## Al (space group Fm-3m), Mo_Al-N_i pair, 3.50 Å pair in a 108-site cell, 2 host atoms common to both first shells, N–Al coordination number 4
PBEsol on rescaled r²SCAN geometries results
remark: not checked against measurements; takes r2SCAN's k-mesh correction, which is too large for this functional; the interaction reaches far, so further shells and periodic images may matter; may not be converged with the k-mesh
binding energy (positive if they attract): -0.067 eV

## Cu (space group Fm-3m), W-S pair (W on Cu's site and S on Cu's site), 108-site supercell, 2.38 Å apart, on lattice sites 2.53 Å apart, sharing 4 host neighbours
RPBE on rescaled r²SCAN geometries results
remark: the same calculation in r2SCAN missed its lab check on indium's pairs in Cu and Ag; the interaction reaches far, so further shells and periodic images may matter
binding energy (positive if they attract): 0.263 eV

## one Mo atom on suspended single-layer 1H-MoS2 with two vertically aligned S vacancies, one per face
RPBE on r²SCAN+rVV10 geometries results
remark: the same calculation in r2SCAN+rVV10 missed its lab check
binding energy (at its deepest site, against the free atom, positive if bound): 3.07 eV
energy relative to the free atom (at the transition state for passing through): -0.28 eV
energy relative to an adatom on the pristine sheet (at its deepest site): -2.25 eV
energy relative to an adatom on the pristine sheet (at the transition state for passing through): 0.54 eV

## Pt/1H-MoTe2 monolayer with one upper-face Te monovacancy (one Pt atom, no substrate)
r²SCAN+rVV10 results
remark: this method missed its lab check
binding energy (at its deepest site, against the free atom, positive if bound): 6.30 eV
energy relative to the free atom (at the transition state for passing through): -3.03 eV
energy relative to bulk Pt (at its deepest site): -0.19 eV
energy relative to bulk Pt (at the transition state for passing through): 3.08 eV
energy relative to an adatom on the pristine sheet (at its deepest site): -2.67 eV
energy relative to an adatom on the pristine sheet (at the transition state for passing through): 0.60 eV

## single Re atom on free-standing graphene with a C monovacancy whose 3 edge atoms are substituted by N
r²SCAN+rVV10 results
remark: this method missed its lab check; a second code binds it more weakly; a lower state that displaces an atom of the sheet isn't counted
binding energy (at its deepest site, against the free atom, positive if bound): 4.42 eV

## one Ru atom on free-standing monolayer 1H-WSe2 with one W vacancy
HSE06+rVV10 on r²SCAN+rVV10 geometries results
remark: the same calculation in r2SCAN+rVV10 missed its lab check
binding energy (at its deepest site, against the free atom, positive if bound): 10.40 eV
energy relative to an adatom on the pristine sheet (at its deepest site): -8.46 eV

## one Sc atom on a free-standing GaS monolayer missing one S atom from its upper face
RPBE on r²SCAN+rVV10 geometries results
remark: the same calculation in r2SCAN+rVV10 missed its lab check
binding energy (at its deepest site, against the free atom, positive if bound): 3.71 eV
energy relative to the free atom (at the transition state for passing through): -1.52 eV
energy relative to an adatom on the pristine sheet (at its deepest site): -2.91 eV
energy relative to an adatom on the pristine sheet (at the transition state for passing through): -0.73 eV

## one zinc adatom on unsupported graphene with a 555–777 reconstructed divacancy
HSE06+rVV10 on r²SCAN+rVV10 geometries results
remark: the same calculation in r2SCAN+rVV10 missed its lab check
binding energy (at its deepest site, against the free atom, positive if bound): 0.16 eV
energy relative to the free atom (at the transition state for passing through): 5.06 eV
energy relative to an adatom on the pristine sheet (at its deepest site): -0.01 eV
energy relative to an adatom on the pristine sheet (at the transition state for passing through): 5.22 eV